Crystal, Space group, System, Method, Remark, Electron band mass [m0]
Cd3Zn4Te7, Cm, -, r2SCAN, -, 0.10
Ga2InPAs2, Imm2, -, PBEsol, -, 0.03
Cs3K2AuBi2, R-3m, sheared by +3.6% between the [0001] and [11-20] axes, r2SCAN, -, 0.18
KFeSe2, C2/c, (001) plane strained biaxially by +1.5%, r2SCAN, -, 3.26
delafossite CuAlO2, R-3m, -, LAK, -, 0.71
Y2CoCrO6, R-3, -, HSE06, doubtful, 1.25
HfTiNi2Si2, R3m, -, TM, -, 0.74
C8H20AuF6N4P, C2/m, P = 3 GPa, r²SCAN+D3(BJ), doubtful, 1.60
CaO6Br2, C2/c, -, r2SCAN, doubtful: two programs disagree under PBEsol, 1.07
Fr2TeCl6, Fm-3m, -, WC, -, 0.79
H4MnAs3NS6, R3, +0.75% biaxial strain in the (0001) plane, r²SCAN+rVV10, -, 0.85
C22H18O2, P-1, -, rVV10, doubtful, 7.23
ScB2N3, P63/m, on the lattice of AlB2N3, r²SCAN+SOC, -, 0.73
2H-BaNiO3, P63/mmc, "+2% biaxial strain in the (11-20) plane, other dimensions held", PBEsol, doubtful, 1.34
AgGaTe2, I-42d, "+1% strain along the [110] axis, no transverse cell relaxation", HSE06, -, 0.09
Si4H11NO2Te, Pmn21, -, HSE06+D3(BJ), -, 1.08
C2N2S2Se, Pnma, -, r²SCAN+D3(BJ), -, 0.78
MgZnC, P-43m, -, r2SCAN, -, 0.61
PbAl2O4, P21/m, -, PBEsol, -, 0.87
CsRbCdFeH6, P3m1, on the lattice of CsRbMgFeH6, optB88-vdW, -, 1.70
K3SbO4, P-43n, -1.5% biaxial strain in the (001) plane, SCAN, -, 0.49
K2CaTiSe4, P1, -, r2SCAN, doubtful, 2.32
Tl2MgFCl3, Immm, -, r²SCAN+rVV10, -, 0.39
CsSbTe2, R3m, sheared by +3.6% between the [0001] and [11-20] axes, TASK, -, 0.20